First-principles data

Formula, System, Theory, Remark, Ionization energy [eV]
CuAlTe₂, "isolated sheet, ΔL/L0 = +6% along the in-plane direction orthogonal to a shortest lattice vector, other dimensions clamped", GGA-PBEsol, -, 4.50
In₂Ga₂SSe₃, isolated sheet, r²SCAN, doubtful, 6.41
MoSTe, "sheet, +2% uniaxial strain along a shortest lattice vector", GGA-PBE, doubtful, 5.78
BO₂N, "isolated sheet, uniaxially strained in-plane by -1%, normal to a shortest lattice vector", PBE0@PBE, doubtful, 9.08
GeSb₂S₄, isolated sheet, MS2, doubtful, 6.06
SnO, "isolated sheet, in-plane εxx = εyy = -0.8%", PBE+D3, -, 5.34
TaNbSe₂S₂I₄, "isolated sheet, uniaxially strained in-plane by +3%, normal to a shortest lattice vector", r2SCAN+rVV10, -, 5.35
SnS, "sheet, on the lattice of SnSe", GGA-PBEsol, -, 4.91
BAs, sheet, PW91, -, 4.94
Bi₂OSe₂, "isolated sheet, constrained to the Bi₂OS₂ lattice", GGA-PBEsol, -, 5.27
AlIn4GaSe6, sheet, HSE06@PBE, doubtful, 6.28
AlIn₄GaTe₆, isolated sheet, GGA-PBEsol, doubtful, 5.37